DFT results

[r²SCAN on HSE06 geometries] α-gallium nitride, substitutional S on the N site next to a vacancy on the N sublattice, charge +1, spin 1/2, about C1 symmetry, nucleus: Ga with 3 N at 1.95 to 1.96 Å and 1 Ga at 2.62 Å, 3.27 Å from the atom with the most spin: ⁶⁹Ga nuclear quadrupole coupling eQV_zz/h = 30.6 MHz, spin density integrated over the atom's Voronoi cell = 0.092 electrons